Zn(NH2)Cl (No. 107) was studied in DFT-r2SCAN, where its volume equals 16.4 Å³/atom.